{"formula": "Sr₂ZrNbO₆", "sg": "No. 123", "case": "pressurized to 4.5 GPa", "xc": "DFT-r2SCAN", "density of states within about 0.2 eV of the Fermi level [states/eV per atom]": 0.210}
{"formula": "ordered Hf₀.₂₅Zr₀.₇₅O₂", "sg": "No. 71", "xc": "DFT-r2SCAN", "hole mass (harmonic mean over directions) [m_e]": 1.973}
{"formula": "Pb₂TiZrO₆", "sg": "No. 25", "xc": "MACE-MPA-0 (machine-learned potential)", "remark": "doubtful: it relaxed to a cell whose proportions differ from the given one's by over 8%", "shear modulus (Hill average) [GPa]": 24.01, "Young's modulus (Hill average) [GPa]": 63.98, "Poisson's ratio (Hill average)": 0.332, "longitudinal speed of sound in a polycrystal [km/s]": 3.613, "transverse speed of sound in a polycrystal [km/s]": 1.811, "elastic Debye temperature [K]": 246.7, "measured": "PbZr0.5Ti0.5O3 (alloy): shear modulus = 30 GPa (ceramic, sample possibly porous)"}
{"formula": "SnSb", "sg": "No. 123", "case": "uniaxially strained by +0.75% along [110]", "xc": "WC", "density of states within about 0.2 eV of the Fermi level [states/eV per atom]": 0.543, "energy relative to the unstrained cell [meV/atom]": 0.146, "uniaxial stress, positive in tension [GPa]": 0.121}
{"formula": "B1 LiCl", "case": "+1% (001) biaxial strain", "xc": "DFT (LDA)", "mean electronic relative permittivity": 3.082, "long-wavelength refractive index (mean over directions)": 1.756, "birefringence (extraordinary less ordinary index)": -0.003, "measured": "unstrained LiCl (Fm-3m): refractive index = 1.662 (at 589 nm, 298 K); unstrained LiCl (NaCl structure, Fm-3m): electronic permittivity = 2.75 (290 K)"}
{"formula": "Chevrel-phase LiMo6Se8", "sg": "R-3", "case": "+3% uniaxial strain along [1-100]", "xc": "PET-OMat-S (machine-learned potential)", "volume [Å³/atom]": 21.2}
{"formula": "MgCuO₂", "sg": "No. 6", "xc": "TPSS", "remark": "doubtful: it includes the strain energy of another functional's geometry", "formation energy [eV/atom]": -1.46}
{"formula": "HfTiMoN₃", "sg": "No. 156", "case": "-3% (11-20) biaxial strain", "xc": "PET-OMat-S (machine-learned potential)", "energy relative to the unstrained cell [meV/atom]": 20.33, "mean in-plane stress, positive in tension [GPa]": -11.46}
{"formula": "GaGeSbTe₄", "sg": "No. 119", "case": "keeping the ScGeSbTe₄ lattice", "xc": "DFT (LDA)", "mean distance to the nearest neighbour [Å]": 2.913, "mean distance from the Ga site to its 6 nearest neighbours [Å]": 2.922}
{"formula": "LN-type ZnSnO₃", "xc": "PET-MAD-S 1.6 (machine-learned potential)", "volume [Å³/atom]": 11.3}
{"formula": "Tl2SbBi", "sg": "P4/mmm", "case": "-2% uniaxial strain along [001]", "xc": "DFT (LDA)", "volume [Å³/atom]": 28.5}
{"formula": "TaNb₂B₂", "sg": "No. 127", "case": "+4.5% (001) biaxial strain", "xc": "PET-OMAD-S (machine-learned potential)", "volume [Å³/atom]": 13.2}